Computed values

## amorphous Si<sub>3</sub>N<sub>4</sub> with 4.3 NH<sub>2</sub> and 4.3 NH per 100 Å² of surface, AsH3 adsorbed, 1.16 nm² cell
transition-state theory on ωB97M-V//r²SCAN+rVV10 results
remark: not checked against measurements; one patch of a glass that a learned potential made; the slab has a lower form
activation energy for molecular desorption from the Arrhenius equation at 250 °C: 0.30 eV
log10 of the rate coefficient for molecular desorption in s⁻¹ at 150 °C: 11.3
log10 of the rate coefficient for molecular desorption in s⁻¹ at 250 °C: 12.0
log10 of the rate coefficient for molecular desorption in s⁻¹ at 350 °C: 12.4
log10 of the rate coefficient for molecular desorption in s⁻¹ at 450 °C: 12.7

## O-covered Cu(111) at a coverage of 6.1 O atoms/nm², starting from the clean surface, removal of one surface atom as CuO(g), 0.66 nm² cell
RPBE//r²SCAN+rVV10 results
remark: not checked against measurements; an upper bound
energy of removal at the most favourable site found, using surface ligands where any are needed: 4.10 eV

## low-cristobalite SiO<sub>2</sub>(101) carrying 4.9 single (Q³) SiOH groups per 100 Å², reaction O-H* + NbF5 → O-NbF4* + HF (first ligand exchange), 1.63 nm² cell
HSE06-D3(BJ)//r²SCAN+rVV10 results
E<sub>LUMO</sub> of the reacted slab vs. vacuum (any gas-phase product removed): -3.82 eV

## clean ruthenium (0001) surface, reaction Ru(EtCp)2 → C14H17Ru* + H* (by C-H scission; Ru(EtCp)2 = bis(ethylcyclopentadienyl)ruthenium) at a full inhibitor layer of benzotriazole (bound by benzotriazole → C6H5N3*; 1.9 per nm²), 1.57 nm² cell
r²SCAN+rVV10 results
remark: not checked against measurements
TS energy relative to separated reactants: -0.62 eV
E<sub>TS</sub> − E<sub>IS</sub>, with the adsorbed state as initial state (IS): 0.53 eV
ΔE‡ shift of the TS level by the inhibitor (inhibited − uninhibited, best site on each): 1.67 eV
ΔE, separated reactants → adsorbed products: -1.17 eV

## amorphous In-Ga-Zn oxide (In:Ga:Zn = 1:1:4), O atom (of a hydroxyl; neighbours Zn at 2.01 Å (which has 4 O), In at 2.19 Å (6 O), Zn at 2.28 Å (5 O); H at 0.974 Å; 0.97 Å from the defect) at an O vacancy holding two H (charge +2; as one H on metal and a hydroxyl; the missing O was bonded to 2 Ga and 1 Zn; nearest metals Ga at 1.8 Å, Zn at 1.9 Å, Ga at 2.0 Å, Ga at 3.2 Å and Ga at 3.4 Å)
HSE06 ΔSCF on r²SCAN geometries results
remark: a learned potential made the glass; without the cell's charged background, about 0.2 eV higher per unit of positive charge
E<sub>B</sub>(O 1s) − ⟨E<sub>B</sub>(O 1s, defect-free film)⟩: 0.86 eV

## gas-phase ion-pair formation e⁻ + Hf(NEt2)3 → Hf(NEt2)2⁺ (rearranged) + NEt2⁻ + e⁻
r²SCAN-D4//ωB97X-D3(BJ) results
remark: not checked against measurements
thermochemical threshold at 0 K: 8.24 eV

## InGaZnO<sub>4</sub> (amorphous, low density, 5.24 g/cm³), O atom (bonded to 1 In, 1 Ga and 1 Zn at 1.87 to 2.04 Å), defect-free, quenched sample 8
LAK on r²SCAN geometries results
remark: such values missed their lab check; a learned potential made the glass
¹⁷O QCC (C_Q): 4.76 MHz

## gaseous TaH2⁻, triplet, anion of: tantalum dihydride
PBE0-D3(BJ)//ωB97X-D3(BJ) results
remark: the singlet is spin-contaminated, so the true gap is probably about twice this; a ground state's spin is unsure
E(singlet) − E(triplet): 0.34 eV

## the fcc Ir(111) / 7 atomic planes of bcc W(110) / fcc Ir(111) junction, listed from the bottom up, matched at 15:14:15 surface cells, strained by up to 1.8%, each crystal's close-packed rows turned from the last one's by 11° then 11°, the two leads twinned
r2SCAN results
remark: an idealized interface
out-of-plane separation Δz between adjacent W and upper Ir layers: 2.29 Å
shortest W–Ir(upper) distance: 2.49 Å

## hydrogen at the coincidence-lattice interface of copper (111) with the oxygen-terminated (0001) face of α-quartz SiO<sub>2</sub>, one solute atom per 0.66 nm², matched at 4:1 surface cells, rotated by 0°, SiO2 strained by 2.8% and 2.8%
PBEsol results
remark: not checked against measurements; an idealized interface, with no sites tried inside the SiO2
E<sub>seg</sub>,min (from a bulk Cu interstitial site, negative if bound): -1.30 eV

## m-HfO<sub>2</sub>, tin incorporated on the hafnium sublattice, in its lowest form at each charge
r2SCAN results
remark: not checked against measurements
(0/-2) transition level above the valence band: 3.82 eV
pressure coefficient of the energy separation from the VBM up to the (0/-2) level: 49 meV/GPa
d(E<sub>C</sub> − E<sub>T</sub>)/dp, 0/-2 level: -44 meV/GPa

## bilayer of WSSe (S-W-Se from the bottom) on MoSSe (Se-Mo-S from the bottom) in AbA AbA stacking, sites lettered from the bottom, anions in capitals, strained to a common lattice
LDA results
remark: not checked against measurements
total energy minus that of the AbA BcB stacking sequence: 72.93 meV per unit cell
vdW gap d<sub>vdW</sub> (atomic plane to atomic plane): 3.642 Å
potential step (top vacuum minus bottom vacuum): -2.6 mV

## gaseous MoCl5(SMe2)⁺, singlet, cation of: pentachloro(dimethyl sulfide)molybdenum
PBE0-D3(BJ)//ωB97X-D3(BJ) results
remark: a ground state's spin is unsure
singlet-to-triplet electronic energy change: 0.20 eV

## adsorbed NH on the Mo–Si-terminated t-MoSi<sub>2</sub>(110) surface (t = tetragonal)
rev-vdW-DF2 results
net charge of the adsorbed species by Bader analysis: -1.40 e
work function change upon adsorption at one adsorbate per 1.25 nm²: -0.22 eV
highest harmonic wavenumber of the adsorbate: 3369 cm⁻¹

## amorphous Al2O3 with 7.2 OH per nm², reacted SF4 (split into F2OS (with O from the slab, with no bond to the surface), HF (with H from the slab, with no bond to the surface) and F (on Al)), coverage 0.90 per nm²
r²SCAN on r²SCAN+rVV10 geometries results
remark: one small patch, and a learned potential made the glass; the surface is metastable, as it has a lower form; other products may be lower
ΔVL on adsorption with respect to the adsorbate-free substrate: 0.44 eV

## Si (Fd-3m), recoiling Si atom, bonded to 4 Si, 144-atom cell at 0 K, kicked along [-1 -0.48 0.9], 16° from pointing at a bonded neighbour, on a line that passes 0.7 Å from the Si atom 2.3 Å ahead, one trajectory after a recoil of 14.3 eV
r2SCAN results
remark: not checked against measurements
trajectory maximum of E<sub>pot</sub> − E<sub>pot</sub>(perfect crystal): 12.29 eV

## bare RuAl(110), surface Ru atom (bonded to 6 Al and 4 Ru, and to Cl of the adsorbate; level with the adsorbate-free surface's top heavy atom; one of 4 alike) beside intact adsorbed TiCl4, coverage 1.00 per nm²
r²SCAN on r²SCAN+rVV10 geometries results
remark: partly dissociated, with a bond stretched by over 18%; at best metastable, as a reacted form is lower
ground-state partial charge on Ru from Bader analysis: -1.50 e
final-state partial charge on Ru from Bader analysis, including the charge of the core hole: -1.38 e
spread of the Ru 3d5/2 initial-state shifts across like atoms (highest minus lowest): 0.10 eV

## a free-standing (100) film of 8 cation layers cut from tetragonal (P42/nmc) ZrO2, indexed on a 3.6 × 3.6 × 5.2 Å cell, with 2 H2O taken up on each face per 37 Å² cell
r²SCAN+rVV10 results
remark: this method missed its lab check; rough, as the bare film leaves this phase
mean H<sub>2</sub>O uptake energy per molecule, relative to the adsorbate-free film (negative if downhill): -1.481 eV

## O-vacancy defect near the interface of an amorphous HfO<sub>2</sub> film on amorphous InGa<sub>3</sub>Zn<sub>2</sub>O<sub>8</sub>, 1.0 Å into the amorphous HfO2 from interface 1, total charge +2, reaction: H in the O vacancy + H on a nearby anion → the vacancy + H2
r2SCAN results
remark: one path at one site in one model; the H2 is bound to the site; the reactants have a lower arrangement; not checked against measurements
barrier for the forward reaction: 0.47 eV
energy difference between final and initial states, E<sub>f</sub> − E<sub>i</sub>: 0.43 eV

## MoF6 adsorbed on Mo(110) precovered with 5.3 CH3 per nm², 1.12 nm² cell
optB88-vdW//rev-vdW-DF2 results
remark: the same calculation in rev-vdW-DF2 missed its lab check on clean surfaces
E<sub>ads</sub> (negative if bound): -2.94 eV

## amorphous SiO<sub>2</sub> (densified) containing one interstitial Al atom, charge +1, mean over cells' lowest sites
r2SCAN results
remark: this method missed its lab check; the glass is a bond-switching model
first-neighbour distance of the Al atom: 1.70 Å

## 4H-SiC(0001) with 1 ML of H atop the surface Si atoms, band of the Si-H stretch of SiH bonded to three C (5 modes per cell) at the reacting site before the step Si-H* + HfCl4 → Si-HfCl3* + HCl, 1.0 nm² cell
PBEsol results
remark: not checked against measurements
integrated IR absorption intensity per cell, polarised along the surface normal: 62 km/mol

## clean AlN(10-10) surface, C atom (in C2H6Al; bonded to 3 H and Al, and to Al of the surface) of reacted AlMe3 (split into C2H6Al (on Al and N) and CH3 (on Al)), coverage 1.08 per nm²
PBEsol ΔSCF on r²SCAN+rVV10 geometries results
remark: not checked against measurements; other products may be lower
C 1s core-level shift with respect to C bound to 3 H and Al in gaseous TMA: -0.49 eV

## substitutional B at the Si site 3.8 Å below the Co/Si-terminated CoSi<sub>2</sub>(110) surface
rev-vdW-DF2 results
h_B above the clean-surface top atomic plane: -4.27 Å
off-center displacement of B: 0.57 Å
shortest B–Co distance: 2.02 Å
shortest B–Si distance: 2.38 Å
Bader effective charge of B: -0.17 e
largest host-lattice atomic displacement u<sub>max</sub>: 0.85 Å